Compound; Space group; Theory; Minimum optical phonon frequency ω_min at the Γ point (imaginary modes negative) [cm-1]
Cr₃Ni₅; Cmmm; PET-OMat-S (machine-learned potential); 142.0
argyrodite Li₆PSe₅Cl; -; SevenNet-0 (machine-learned potential); -161.9
TiNiAl₄; F222; MACE-MPA-0 (machine-learned potential); -59.25
MgIrRhAl; F4̄3m; GGA-PBEsol; 175.8
In₄AlP₄Sb; R3m; GFN1-xTB (tight binding); -25.81
WMoNi₂; P4/mmm; SevenNet-l3i5 (machine-learned potential); 89.97
Sc₄NiPt₂Au; R3̄m; PET-OMat-S (machine-learned potential); 48.93
HfTaV₂C₄; C2/m; PET-MAD-S 1.6 (machine-learned potential); 106.6
Cr3Mo3Sn2; R-3; GGA-PBEsol; 88.65
Ta₅WMo₄; P4/mmm; MACE-MPA-0 (machine-learned potential); 40.04
W₈Re; I4/mmm; LDA; 120.0
TiMo2Ni; R-3m; PET-OMat-S (machine-learned potential); -104.7